Relaxed structures from a DFT study of a 6-layer stack of MoS2 in AbA CaC AbA CaC AbA BcB stacking; sites lettered from the bottom, anions in capitals

They can include metastable forms, forms that only their symmetry keeps from distorting, and reference structures, such as a clean host or a free molecule. Many lattices were held, and may come from another functional.

A free-standing sheet (6 Mo and 12 S atoms), relaxed in r2SCAN+rVV10:
18
Lattice="2.7463 -1.5856 0 2.7463 1.5856 0 0 0 49" pbc="T T F"
S 0 0 7.404
Mo 1.831 0 8.963
S 0 0 10.521
S 3.662 0 13.625
Mo 0 0 15.184
S 3.662 0 16.742
S 0 0 19.837
Mo 1.831 0 21.395
S 0 0 22.953
S 3.662 0 26.046
Mo 0 0 27.605
S 3.662 0 29.163
S 0 0 32.258
Mo 1.831 0 33.816
S 0 0 35.375
S 1.831 0 38.479
Mo 3.662 0 40.037
S 1.831 0 41.596

A free-standing sheet (6 Mo and 12 S atoms), relaxed in rev-vdW-DF2:
18
Lattice="2.7394 -1.5816 0 2.7394 1.5816 0 0 0 49" pbc="T T F"
S 0 0 7.53
Mo 1.826 0 9.101
S 0 0 10.672
S 3.653 0 13.69
Mo 0 0 15.261
S 3.653 0 16.833
S 0 0 19.849
Mo 1.826 0 21.421
S 0 0 22.992
S 3.653 0 26.008
Mo 0 0 27.58
S 3.653 0 29.152
S 0 0 32.167
Mo 1.826 0 33.738
S 0 0 35.311
S 1.826 0 38.327
Mo 3.653 0 39.898
S 1.826 0 41.47

A free-standing sheet (6 Mo and 12 S atoms), relaxed in optB86b-vdW:
18
Lattice="2.7376 -1.5805 0 2.7376 1.5805 0 0 0 49" pbc="T T F"
S 0 0 7.474
Mo 1.825 0 9.046
S 0 0 10.618
S 3.65 0 13.656
Mo 0 0 15.229
S 3.65 0 16.801
S 0 0 19.838
Mo 1.825 0 21.41
S 0 0 22.982
S 3.65 0 26.018
Mo 0 0 27.59
S 3.65 0 29.163
S 0 0 32.199
Mo 1.825 0 33.771
S 0 0 35.344
S 1.825 0 38.382
Mo 3.65 0 39.954
S 1.825 0 41.526

A free-standing sheet (6 Mo and 12 S atoms), relaxed in LDA:
18
Lattice="2.7023 -1.5602 0 2.7023 1.5602 0 0 0 49" pbc="T T F"
S 0 0 7.916
Mo 1.802 0 9.473
S 0 0 11.031
S 3.603 0 13.922
Mo 0 0 15.481
S 3.603 0 17.039
S 0 0 19.935
Mo 1.802 0 21.494
S 0 0 23.052
S 3.603 0 25.949
Mo 0 0 27.507
S 3.603 0 29.066
S 0 0 31.962
Mo 1.802 0 33.519
S 0 0 35.078
S 1.802 0 37.968
Mo 3.603 0 39.526
S 1.802 0 41.083
